First-principles data

At the revTPSS level, TiO2 (titanium(IV) oxide) [No. 29] (lattice parameters set to ZrO2 values) shows a calculated minimum direct band gap of 2.318 eV. Experimentally, unstrained TiO2 (anatase, I41/amd) has a smallest direct gap of 3.5 eV.

At the LDA+SOC level, Nb3MoS8 [No. 25] (remark: doubtful) shows a DOS near EF (about ±0.4 eV) of 0.575 states/eV per atom.

At the DFT (PBE) level, rhodochrosite (manganous carbonate) [No. 167] ((10-10) plane strained biaxially by +2%) shows a maximum site-projected spin moment of 4.830 μB. Measurements on unstrained MnCO3 (calcite, R-3c) find an ordered moment of 5 μB (for Mn).

At the DFT (PBEsol) level, Th2P2SeS [No. 11] (under an applied pressure of 3 GPa) shows a cell volume per atom of 21.0 Å^3/atom.

According to LAK, In4BP5 [No. 8] has a direction-averaged hole mass mh (harmonic mean) of 0.218 m_0.

According to DFT (PBEsol), HfNb2TiO8 [Cmm2] (+3% biaxial strain in the (010) plane) has an a-axis lattice constant of 6.933 angstrom, a b-axis length of 6.657 angstrom, a unit-cell parameter c of 6.310 angstrom, a ρ of 6.160 g/cc, a mean distance to the closest neighbouring atom of 2.034 angstrom and a minimum distance from Nb to its nearest neighbors of 2.003 angstrom.

According to DFT (PBEsol), MoSi2-type FeAl2 [No. 139] has a bulk modulus B0 of 156 GPa.

At the DFT (PBE) level, YSc2Cr9 [R-3m] shows an a-axis lattice constant of 5.149 angstrom and a unit-cell parameter c of 23.25 angstrom.

At the PBE+D3(BJ) level, Ti2Mo2S3Se5 [No. 156] shows a DOS near EF (about ±0.4 eV) of 0.261 states/eV per atom.

According to DFT (PBEsol), Hf2Ge2PI [No. 99] (remark: doubtful) has a DOS near EF (about ±0.2 eV) of 0.225 states/eV per atom.

According to DFT (PBEsol), TiV2RuO6 [No. 146] ((0001) plane strained biaxially by +1%) has an a-axis lattice constant of 4.931 angstrom, a unit-cell parameter c of 14.24 angstrom, a ρ of 5.763 g/cc, a mean distance to the closest neighbouring atom of 1.957 angstrom, a minimum distance from Ti to its nearest neighbors of 1.928 angstrom and a longest Ti bond length in the first coordination shell of 2.066 angstrom.

According to TPSS, HfPtSe3Te [No. 156] has a DOS near EF (about ±0.2 eV) of 0.196 states/eV per atom.

At the MACE-MPA-0 (machine-learned potential) level, Na2Hg2CTe [No. 187] shows a cell volume per atom of 24.9 Å^3/atom.

According to DFT (PBEsol), Pb2SnTiO6 [P4mm] (-1% biaxial strain in the (001) plane) has a strain-induced change in total energy of 1.856 meV/atom and an average in-plane stress (σxx + σyy)/2 (tensile > 0) of -2.203 GPa.

According to DFT (PBE), ordered In0.6Al0.4Sb [No. 119] (lattice parameters set to Ga3Al2Sb5 values) has a mean distance to the closest neighbouring atom of 2.670 angstrom and an average distance from the In site to its 4 nearest neighbors of 2.747 angstrom.

According to DFT (PBE), Ni3Cu3In2 [No. 166] has a heat of formation of -0.01 eV atom⁻¹.